Computed values

Within rev-vdW-DF2, $\mathrm{Cl_{S}}$ (next to 3 In) in rhombohedral Ga1 In1 S1 Se1 (R3m, rhombohedral) (substituted fraction x = 1/8) (remark: doubtful) is found to have a total spin magnetic moment of the cell of 0.495 μB and a maximum local spin moment of 0.025 μB. monoclinic Al1 As6 Ga3 In2 (Cm, monoclinic) was studied in MACE-MPA-0 (machine-learned potential), where its excess enthalpy over a mechanical mixture of Cm InGaAs$_{2}$ and Cm AlGaAs$_{2}$ equals 8.660 meV per atom.